Simulation summary

Within r2SCAN, a substitutional Na impurity at the K site in potassium tetrafluoridobromate(III) in I4/mcm (1 in 4) is found to have a calculated widest gap near the Fermi level of 3.733 eV and a calculated gap between filled and empty levels of 3.733 eV.

A substitutional Sn impurity at the Zr site in zirconium trisulphide in P2_1/m (1 in 8) was studied in HSE06+D3(BJ), where its calculated widest gap near the Fermi level equals 1.604 eV and its calculated gap between filled and empty levels equals 1.604 eV. Experimentally, undoped ZrS3 (monoclinic, P21/m) has an optical gap of 2.17 eV (single crystal, optical transmission).

Within r2SCAN, Te substituting for Sb in SrMn2Sb2 in P-3m1 (1 in 12) is found to have a calculated widest gap near the Fermi level of 0.387 eV and a calculated gap between filled and empty levels of 0.000 eV.

Ba4O3 in P-43m was studied in vdW-DF3-opt1, where its calculated widest gap near the Fermi level equals 0.965 eV and its calculated gap between filled and empty levels equals 0.171 eV.

A neutral P monovacancy in AgAuK4P2 in C2/m (32-atom cell) was studied in LC-ωPBE (remark: doubtful: differences from other cells or methods may come from unequal k-meshes, smearings or other settings), where its calculated widest gap near the Fermi level equals 2.048 eV, its net spin moment of the cell equals 0.250 μB and its largest spin moment on one atom equals 0.036 μB.

Within PBEsol, neutral He in an interstitial position in Bi2CaO6Sn in R3 (40-atom cell) is found to have a calculated widest gap near the Fermi level of 3.003 eV and a calculated gap between filled and empty levels of 3.003 eV.

Within PBEsol0, K3H2GeNO3 in P-1 is found to have a calculated widest gap near the Fermi level of 5.553 eV and a calculated gap between filled and empty levels of 5.553 eV.

Within r2SCAN, O substituting for F (site 3 of 3) in In2F3 in P-1 (1 in 18) (remark: doubtful: a missing or small moment may come from starting with too little spin, or none) is found to have a calculated widest gap near the Fermi level of 0.459 eV and a calculated gap between filled and empty levels of 0.000 eV.

Within HSE06, a neutral O monovacancy (next to 2 Mg and 2 Ti) in magnesium titanium trioxide in P-1 (30-atom cell) is found to have a calculated widest gap near the Fermi level of 3.285 eV and a calculated gap between filled and empty levels of 2.035 eV. When undoped MgTiO3 (R-3) is measured, the band gap is 3.7 eV (298 K).

Within HSE06, a substitutional Cu impurity at the Si site in ilmenite-type magnesium metasilicate (1 in 8) is found to have a calculated widest gap near the Fermi level of 5.209 eV, a calculated gap between filled and empty levels of 0.925 eV, a net spin moment of the cell of 1 μB and a largest spin moment on one atom of 0.497 μB. Measurements on undoped MgSiO3 (enstatite, Pbca) find a band gap of 8.8 eV (300 K, normal-incidence specular reflectance).

Within HSE06, a substitutional In impurity at the Tl site in C4F2O2Tl in P-1 (1 in 4) is found to have a calculated widest gap near the Fermi level of 3.125 eV and a calculated gap between filled and empty levels of 3.125 eV.

Within PBEsol+D3, SSeZn2 in P1 is found to have a calculated widest gap near the Fermi level of 1.636 eV and a calculated gap between filled and empty levels of 1.636 eV.